DFT results

Fe6BSiGe (P-6) / PBEsol / average volume per atom 10.7 Å³ per atom
Ag2ZnSiS2Te2 (C2) / B3LYP / average volume per atom 26.7 Å³ per atom